Simulation summary

crystal	symmetry	case	theory	remark	result
alpha-Al$_2$O$_3$	-	$\mathrm{C_{Al}}$-$\mathrm{N_{O}}$ associate, charge -1, spin 1/2, about C1 symmetry, nucleus: Al with 5 O at 1.87 to 1.99 Å and 1 N at 2.01 Å, 2.87 Å from the atom with the most spin	DD-PBE0 on HSE06 geometries	this charge is never the stable one; the isotropic part lacks core polarization	isotropic ²⁷Al hyperfine coupling a 37.7 MHz; axial ²⁷Al hyperfine coupling b (A∥ = a + 2b) 2.99 MHz
α-quartz SiO$_2$	No. 154	$\mathrm{P_{O}}$ defect	HSE06	this charge state isn't settled	distance from the P atom to its nearest neighbour, O (charge +5) 1.69 Å; displacement of the P atom from the lattice site (charge +5) 1.65 Å; distance from the P atom to its nearest neighbour, O (charge +3) 1.79 Å; displacement of the P atom from the lattice site (charge +3) 1.46 Å; distance from the P atom to its nearest neighbour, O (charge +2) 1.84 Å; displacement of the P atom from the lattice site (charge +2) 1.07 Å
gaseous MnO(OH)2⁻	-	quintet, anion of: dihydroxooxomanganese	ωB97X-D3(BJ)	-	shortest Mn-O distance (center to ligand) 1.676 Å; longest Mn-O distance (center to ligand) 1.913 Å; smallest O-Mn-O angle 102 degrees; largest O-Mn-O angle 144 degrees
aqueous conversion of [Cu(NH2OH)2(H2O)]⁺ (T-shaped, singlet, ligand bound by 2 amine N, protonated at O on N ×2) to [Cu(NH2OH)2]⁺ (linear, singlet, ligand bound by 2 amine N, protonated at O on N ×2)	-	balanced by liquid water; ligand, in any protonation state: hydroxylamine	ωB97M-V/SMD//B3LYP-D4 with no outer waters	not checked against measurements	standard Gibbs energy change at 25 °C 4.0 kJ/mol
gas-phase dissociative ionization e⁻ + MoCp(OH)2 → Mo(OH)2 + Cp⁺ + 2 e⁻	-	-	PBE0-D3(BJ)//ωB97X-D3(BJ)	not checked against measurements; a ground state's spin is unsure	thermochemical threshold energy at 0 K 11.62 eV
amorphous oxide with a metal composition of In:Ga:Zn = 2:3:1	-	O atom (bonded to 2 In and 2 Ga; 3.30 Å from the defect) at interstitial H (charge -1; as a hydroxyl; nearest metals Ga at 2.5 Å, In at 2.5 Å, Ga at 2.6 Å, Ga at 3.0 Å and Ga at 3.0 Å)	HSE06 on r2SCAN geometries	such values missed their lab check; a learned potential made the glass; it may ionize in a larger cell; metals trap two of the electrons, and in HSE06 such forms are almost never as stable as charge +1	quadrupole coupling C_Q of ¹⁷O 3.83 MHz
amorphous InGaZnO4 of low density (5.24 g/cm³)	-	In atom (neighbours O at 2.12, 2.13, 2.14, 2.17 and 2.20 Å; nearest metal In at 3.23 Å; 3.73 Å from the defect) at an O vacancy (charge +1; the missing O was bonded to 2 Ga and 1 Zn; nearest metals Ga at 1.8 Å, Zn at 2.1 Å, Ga at 2.5 Å, In at 3.4 Å and In at 3.7 Å)	r2SCAN	a learned potential made the glass; this form is never the stable one in HSE06	net s spin on the atom (in its PAW sphere) 0.002 electrons; net p spin on the atom (in its PAW sphere) 0.000 electrons; net d spin on the atom (in its PAW sphere) 0.000 electrons
anatase TiO$_2$	No. 141	$\mathrm{Zn_{Ti}}$ defect	HSE06	this charge state isn't settled	distance from the Zn atom to its nearest neighbour, O (charge +4) 1.87 Å; displacement of the Zn atom from the lattice site (charge +4) 0.38 Å; distance from the Zn atom to its nearest neighbour, O (charge +3) 1.89 Å; displacement of the Zn atom from the lattice site (charge +3) 0.31 Å; distance from the Zn atom to its nearest neighbour, O (charge +1) 1.87 Å; displacement of the Zn atom from the lattice site (charge +1) 0.58 Å
isolated neutral Co–Co atom pair	-	lowest state identified, spin-unrestricted SCF	scalar-relativistic CCSD(T)	unlike r2SCAN's	net number of unpaired spins (0.5 Å apart) 4; net number of unpaired spins (1.4 Å apart) 2
4H-SiC	P63mc	As on Si's site next to a vacancy of C, in its lowest form at each charge	r2SCAN	not checked against measurements	lowest principal value of the elastic dipole (positive if it expands the crystal) (charge 0) -11.6 eV; middle principal value of the elastic dipole (positive if it expands the crystal) (charge 0) 4.8 eV; highest principal value of the elastic dipole (positive if it expands the crystal) (charge 0) 13.6 eV
the reaction SiH4* → SiH3* + H* on Si-terminated C54-TiSi2(111) precovered with 10.3 Cl per nm²	-	1.36 nm² cell	RPBE//rev-vdW-DF2	the layer has a lower arrangement that the search missed; the surface itself rearranges; counts from the reactant's rearranged layer; the top may be too high, as its layer is in a higher form than the reactant's; may include a further rebuilding of the surface; the clean surface's value is doubtful; it binds differently on the clean surface	energy of the transition state less that on the clean surface, both relative to the gas 1.87 eV
Mo(N(CH3)2)4 adsorbed on Si-terminated Mo3Si(110)	-	-	r2SCAN+rVV10//rev-vdW-DF2	the same calculation in rev-vdW-DF2 missed its lab check; an adsorbed state has a lower form, perhaps behind a barrier	adsorption energy (negative if bound) -1.39 eV; formation energy (against Mo(s), CH4(g), NH3(g) and H2(g)) 8.85 eV
dissociation of adsorbed CH$_3$CH$_2$CH$_2$ into adsorbed CH$_3$CH$_2$CH and H on Ru(10$\bar{1}$1)	-	-	r2SCAN+rVV10//rev-vdW-DF2	not checked against measurements	reaction energy (each species adsorbed separately) -0.51 eV
wurtzite ZnO	-	$\mathrm{Cu_{Zn}}$-$\mathrm{N_{O}}$ associate, charge 0, spin 1, about C1 symmetry, nucleus: O with 3 Zn at 1.96 to 1.97 Å and 1 Cu at 2.02 Å, 2.02 Å from the atom with the most spin, mean of 2 alike	HSE06	-	principal ¹⁷O hyperfine value (smallest in size) -3.22 MHz; principal ¹⁷O hyperfine value (middle in size) -4.57 MHz; principal ¹⁷O hyperfine value (largest in size) -17.6 MHz; core-polarization part of the isotropic ¹⁷O hyperfine coupling 3.75 MHz
amorphous In-Ga oxide (In:Ga = 1:1)	-	In atom (bonded to 6 O; 4.00 Å from the defect) at interstitial H (charge -1; as H on metal; nearest metals Ga at 1.7 Å, In at 2.0 Å, Ga at 3.3 Å, In at 3.3 Å and In at 3.4 Å)	r2SCAN	such values missed their lab check, which had only other elements; a learned potential made the glass; usually not the lowest form at this charge	quadrupole coupling C_Q of ¹¹⁵In -85 MHz; field-gradient asymmetry η 0.79
the gas-phase ion-pair formation e⁻ + BHI → BI⁺ + H⁻ + e⁻	-	-	B2GP-PLYP-D3(BJ)//ωB97X-D3(BJ)	not checked against measurements	thermochemical threshold energy at 0 K 11.51 eV
hydrogenated amorphous silicon nitride (a-SiN:H, 20 at.% H, Si$_{44}$N$_{62}$H$_{26}$ supercell)	-	one H2 molecule, at the minimum-energy site of one simulation cell, centre 2.2 Å from the closest atom of the guest-free glass, closest contact H···H = 2.15 Å	rev-vdW-DF2 on r2SCAN+rVV10 geometries	not checked against measurements; the glass is a bond-switching model	solution energy (from the free gas, negative if bound) 0.04 eV
ZnO (P63mc) with Be on 2.78% of the Zn sites (1.2×10²¹ cm⁻³)	-	periodic array of neutral dopants, at the undoped r2SCAN lattice, no spin-orbit coupling	LAK on r2SCAN geometries	not checked against measurements	number of free carriers per dopant in the host's bands 0.00
single Pd atom on freestanding monolayer 1H-WSe$_2$ with a V_W defect	-	-	r2SCAN+rVV10	not checked against measurements; leaving the opening costs more	barrier to pass through the sheet from where it lands (from above) 0.04 eV; barrier to pass through the sheet from where it lands (from below) 0.04 eV
amorphous In-Zn-O with In:Zn = 1:3	-	Zn atom (with a share of the trapped electrons; neighbours O at 1.94 and 2.10 Å; nearest metal Zn at 2.40 Å; 4.4 Å from the defect) at an O vacancy holding one H (charge -1; as H on metal; the missing O was bonded to 2 In and 2 Zn; nearest metals Zn at 1.8 Å, In at 2.0 Å, In at 2.3 Å, Zn at 2.4 Å and Zn at 3.3 Å)	LAK on r2SCAN geometries	such values missed their lab check; a learned potential made the glass; it may ionize in a larger cell; metals trap two of the electrons, and in HSE06 such forms are almost never as stable as charge +1	quadrupole coupling C_Q of ⁶⁷Zn 35.2 MHz; field-gradient asymmetry η 0.86
H-passivated AlN(0001)	-	reaction GeH4(g) + H* → GeH3* + H2(g) (exchange with a surface group; the molecule's H atom bonds to the surface group's H atom, and the rest of the molecule stays on the surface) at a surface Al atom, 75% H coverage of the top-layer atoms, lateral cell area 1.00 nm²	HSE06-D3(BJ)//r2SCAN+rVV10	not checked against measurements	activation barrier (from the adsorbed state) 0.95 eV; transition-state energy (relative to the separated reactants) -0.12 eV; reverse barrier (from the adsorbed products) 1.25 eV
gas-phase dissociative ionization e⁻ + LaCl3(OMe2) → LaCl3⁺ + Me2O + 2 e⁻	-	-	B2GP-PLYP-D3(BJ)//ωB97X-D3(BJ)	not checked against measurements	thermochemical threshold energy at 0 K 11.42 eV
formation of the FeO(OH)⁺/OH⁻ ion pair in electron collisions with free FeO(OH)$_2$ molecules	-	-	ωB97M-V//ωB97X-D3(BJ)	not checked against measurements	thermochemical threshold energy at 0 K 10.85 eV
diamond cubic Si	-	$\mathrm{B_{Si}}$-$\mathrm{Cr_{i}}$ associate, charge 0, spin 5/2, about C3v symmetry, nucleus: Si with 4 Si at 2.34 to 2.46 Å and 1 Cr at 2.48 Å, 2.48 Å from the atom with the most spin, mean of 3 alike	PBEsol on HSE06 geometries	-	net spin on the atom (in its Voronoi cell) 0.146 electrons
pristine (001) facet of m-HfO$_2$	-	surface Hf atom (bonded to 6 O; 0.8 Å below the adsorbate-free surface's top heavy atom) beside intact adsorbed acetic acid, coverage = 0.95/nm2	r2SCAN ΔSCF on r2SCAN+rVV10 geometries	its lab check passed, but had no case like this; the surface is metastable, as it has a lower form; at best metastable, as a reacted form is lower; a bond of the surface opens; less sure for a transition metal in a compound	core-level Hf 4f7/2 binding-energy shift (relative to the substrate's own line) 0.17 eV; initial-state part of the Hf 4f7/2 shift (relative to the substrate's own line) 0.00 eV; final-state (screening) part of the Hf 4f7/2 shift (relative to the substrate's own line) 0.17 eV
gas-phase reaction S(OMe)2 → S(OMe) + OMe	-	-	PBE0-D3(BJ)	not checked against measurements	bond dissociation enthalpy at 298 K 249.9 kJ/mol; reaction entropy at 298 K and 1 bar 173 J/(mol K)
the aqueous cleavage of the Ge-H bond of Ge(GeH3)F2-H (a cluster model of germanium) by F⁻	-	3 further explicit waters, etchant at 1 mol/L, an alternative to the lowest path found, associative path	ωB97M-V/SMD//B3LYP-D4	this method missed its lab check; rough, as a constrained structure stands in for a saddle; ωB97M-V's barriers for Ge and SiGe are far above those from measured etch rates	Gibbs energy barrier at 25 °C (largest rise from the reactants or any minimum reached first) 142.8 kJ/mol
an O vacancy near the interface of nitrided SiO2 on the polar faces of 4H-SiC	-	3.4 Å into the amorphous SiO2 from interface 2, the C face, (000-1), of 4H-SiC against nitrided SiO2, at a site bonded to 2 Si, Fermi level at the VBM of 4H-SiC, against O2 molecules	HSE06	one site in one model; not checked against measurements	formation energy (charge 0) 4.81 eV
pristine RuAl(110)	-	surface Ru atom (bonded to 6 Al and 4 Ru, and to O of the adsorbate; level with the adsorbate-free surface's top heavy atom) beside intact adsorbed acetic acid, coverage = 1.00/nm2	RPBE ΔSCF on r2SCAN+rVV10 geometries	its lab check passed, but had no case like this	core-level Ru 3d5/2 binding-energy shift (relative to the substrate's own line) -0.03 eV
an extra Zn atom in amorphous AlN	-	charge 0, mean over cells	HSE06 on r2SCAN geometries	not checked against measurements; a learned potential made the glass; a lower path may be missing; charge or spin leaves the guest in some cells	barrier to migrate 10 Å from its lowest site 2.94 eV
gaseous NbF4Cl⁻	-	doublet, anion of: chlorotetrafluoroniobium	ωB97X-D3(BJ)	-	highest Hirshfeld spin population on one F atom 0.05; Hirshfeld spin population on the Cl atom 0.05
gas-phase ligand-exchange reaction WO₂Cl₂ + BH₃ → WH(O)₂Cl + BH₂Cl	-	-	collision-limit rate theory on CCSD(T)//ωB97X-D3(BJ)	not checked against measurements; no saddle was found, and the real rate may be far lower	log10 of an upper bound on the rate constant in cm³ molecule⁻¹ s⁻¹ (100 °C, high-pressure limit) -12.3; log10 of an upper bound on the rate constant in cm³ molecule⁻¹ s⁻¹ (200 °C, high-pressure limit) -11.4; log10 of an upper bound on the rate constant in cm³ molecule⁻¹ s⁻¹ (300 °C, high-pressure limit) -10.8; log10 of an upper bound on the rate constant in cm³ molecule⁻¹ s⁻¹ (400 °C, high-pressure limit) -10.4